First-principles data

With B2GP-PLYP-D3(BJ)//ωB97X-D3(BJ), we obtain for the gas-phase dissociation SiCl3(NSi2H6) → SiCl3 + NSi2H6 (remark: not checked against measurements) a bond dissociation energy at 0 K of 5.02 eV.
With HSE06, we obtain for a pair made of a Ga substitutional on Si and interstitial H (Ga_Si–H_i) in alpha-quartz silicon dioxide (defect charge +1, electron spin 1/2, point symmetry ~C1) (remark: HSE06, which gave the structure, may spread the hole too far) a net spin magnetization summed over all Ga sites of -0.01 electrons, a net spin magnetization summed over all H sites of 0.00 electrons, a net spin magnetization summed over all O sites of 1.02 electrons and a net spin magnetization summed over all Si sites of -0.02 electrons.
Calculations on the elementary step SiF3I* → SiF3* + I* on the Si-terminated (011) surface of IrSi (axes b < a < c) with harmonic transition-state theory on r²SCAN+rVV10//rev-vdW-DF2 (remark: the same calculation in rev-vdW-DF2 missed its lab check on barriers) yield a log10 of the forward rate coefficient in s⁻¹ at 200 °C of 8.0, a log10 of the forward rate coefficient in s⁻¹ at 300 °C of 8.8, a log10 of the forward rate coefficient in s⁻¹ at 400 °C of 9.3, a log10 of the reverse reaction rate per site in s⁻¹ at unit coverages and 300 °C of -7.6 and a reactive sticking coefficient at 300 °C (log10) of -3.3.
With optB86b-vdW on r²SCAN geometries, we obtain for vacancy-assisted Mg migration in nickel monoaluminide (NiAl) (#221) (on the Al sublattice, in a pair with one Al vacancy) (remark: not checked against measurements; an upper bound; activation energies built on it missed their lab check) a migration barrier in all three dimensions of 1.87 eV and a highest transition-state energy among the impurity hops, referenced to the ground-state impurity–vacancy complex of 1.52 eV.
With PBE0-D3(BJ), we obtain for the gas-phase reaction Fe(dmae)2 → Fe(dmae) + dmae (dmae: 2-dimethylaminoethoxo) (remark: not checked against measurements; the functionals disagree widely; a ground state's spin is unsure) a ΔH_diss(298 K) of the bond of 429.3 kJ mol⁻¹ and a ΔS of reaction at T = 298 K and p = 1 bar of 213 J/(mol K).
Calculations on the band of the antisymmetric deformation of CH3 bonded to Si (6 modes per cell) at the reacting site after the step O-H* + SiMe3(NMe2) → O-SiMe3* + HNMe2 on hydroxylated MgO(111), with 13.1 bridging OH per nm² (cell area 0.9 nm²) with r²SCAN+rVV10 (remark: such values missed their lab check in r2SCAN+rVV10; the product may have lower forms) yield a harmonic wave number of the lowest-energy mode in the band of 1443 cm^-1 and a maximum harmonic wavenumber among the band's modes of 1485 cm^-1.
With r²SCAN+rVV10 on rescaled rev-vdW-DF2 geometries, we obtain for one antimony atom incorporated on the nickel sublattice of NiSi at 0.5 Å below the Ni/Si-terminated (111) face (shortest axis b, longest axis c) (remark: the same calculation in rev-vdW-DF2 missed its lab check on pure metals; a host atom moved far off its site; metastable, as the impurity lies lower away from the site; reference state: metastable, as a structure with a displaced host atom lies over 1 eV lower) an E_seg (vs. equivalent site 4.0 Å deep, negative when this site is preferred) of -3.66 eV.
Calculations on a Na substitutional on Zn (Na_Zn) in IGZO (ZnInGaO4) (#160) with HSE06 yield a nearest-neighbour distance dNN of Na (neighbour: O), charge +1 of 2.07 Å, an off-center distance of the Na dopant, charge state +1 of 0.52 Å, a nearest-neighbour distance dNN of Na (neighbour: O), charge 0 of 2.14 Å, an off-center distance of the Na dopant, charge state 0 of 0.07 Å, a nearest-neighbour distance dNN of Na (neighbour: O), charge -1 of 2.15 Å and an off-center distance of the Na dopant, charge state -1 of 0.05 Å.
Calculations on a pair made of B on a lattice site and Se on a lattice site (B_Si–Se_Si) in elemental silicon (Si) (+1 charge state, C_3v configuration) with RPBE at r²SCAN's lattice yield an average B–Si bond length (3 bonds of the defect B, 64-site supercell) of 2.084 Å.
Calculations on a freestanding (101)-oriented tetragonal Hf0.5Zr0.5O2 (P42/nmc) thin film with a thickness of 5 cation layers (Miller indices referred to a 3.6 × 3.6 × 5.2 Å cell, alternating Hf and Zr planes, 4 H2O adsorbed per 45 Å² cell on each surface) with PBEsol on r²SCAN+rVV10 geometries (remark: not checked against measurements; it may have no barrier to the lower form; only metastable) yield a relative energy (references: bulk monoclinic P21/c and free H2O, 0 K) of 10.9 meV per cation.
With r²SCAN+rVV10, we obtain for N2/h-BN (single molecule, free-standing monolayer, vacancy of one N and its three neighbours, 6 rim atoms replaced by O) (at the transition state for permeation) a pore dilation (average lateral displacement of the closest sheet atoms away from the guest species) of 0.03 Å, a displacement of the most displaced sheet atom of 0.24 Å, a sheet deformation energy of 0.07 eV and a total magnetic moment μ_tot (spin contribution) of 0.00 μB.
With r²SCAN-D4//ωB97X-D3(BJ), we obtain for the dissociation of SnF4 into SnF3 and F in the gas phase (remark: not checked against measurements) a bond dissociation energy at 0 K of 4.46 eV.